| formula | system | functional | As–Zn distance to the 4 nearest Zn neighbors [angstrom] | As–Zn stretching force constant for the 4 nearest Zn neighbors [eV/Å²] |
|---|---|---|---|---|
| zinc blende ZnTe | As substitutional on Te (AsTe), charge state -1 | hybrid DFT (HSE06) | 2.41 | 5.8 |